## amorphous SiO2 with 4.1×10¹⁴ OH/cm², trichloro(cyclopentadienyl)hafnium adsorbed on a full inhibitor layer of bis(dimethylamino)dimethylsilane (bound by SiMe2(NMe2)2 + H* → SiC4H12N* + C2H7N; 2.1 per nm²), less one molecule per cell,, 1.45 nm² cell, gas at 10 Pa
transition-state theory on HSE06-D3(BJ)//r2SCAN+rVV10 results
remark: not checked against measurements; one patch of a glass that a learned potential made; the reference layer relaxed to a lower form; the slab has a lower form; with estimated vibrations
log10 of the equilibrium site occupancy (fraction of sites) by the intact molecule at 250 °C, neglecting reactions: -6.6

## amorphous Al2O3 with 7.2 OH per nm², N,N-dimethylaniline adsorbed, 1.11 nm² cell, gas at 10 Pa
transition-state theory on r2SCAN+rVV10 results
remark: not checked against measurements; one patch of a glass that a learned potential made; the slab has a lower form
log10 of the equilibrium site occupancy (fraction of sites) by the intact molecule at 250 °C, neglecting reactions: -2.9